First-principles data

We ran optB88-vdW//rev-vdW-DF2 on cyclo[C(C(C)(CH2))CH(O)CHC(C)CHCH](ads) → cyclo[C(C(C)(CH2))CH(O)CC(C)CHCH](ads) + H(ads) on Ru(0001) (remark: the same calculation in rev-vdW-DF2 missed its lab check) and found that its activation barrier from the adsorbed reactant is 1.48 eV.

We ran r²SCAN+rVV10//rev-vdW-DF2 on H2(ads) → 2 H(ads) on Mo(321) with 13.5 preadsorbed H atoms per nm² (1.11 nm² cell) (remark: the same calculation in rev-vdW-DF2 missed its lab check on clean surfaces' barriers) and found that its activation barrier from the adsorbed reactant is 0.05 eV, its reverse activation barrier from the separately adsorbed products is 0.79 eV, its energy of the transition state relative to the gas-phase reactant is -0.26 eV and its energy of the transition state less that on the clean surface, both relative to the gas is 0.30 eV.